Computed values

At the HSE06 level, a neutral Sn vacancy (V$_{\mathrm{Sn}}$) (next to 4 S and 2 Se) in a sheet of S1 Se1 Sn1 (27-atom host supercell) (remark: doubtful) shows an electron affinity of 4.60 eV. According to PET-OMat-S (machine-learned potential), Cd on a lattice site (Cd$_{\mathrm{In}}$) in bcc In (1/32 substitution) has a substitution energy of 0.08 eV. According to PBEsol, Ge substituting for Ga (site 2 of 2) in InGa2AlO6 (space group R3) (1 in 8) has a substitution energy of 2.02 eV. According to HSE06@PBE, ordered HfGe$_{0.5}$Si$_{0.5}$O$_4$ (space group I$\bar{4}$, #82) has a calculated widest gap near the Fermi level of 6.339 eV and a calculated gap between filled and empty levels of 6.339 eV.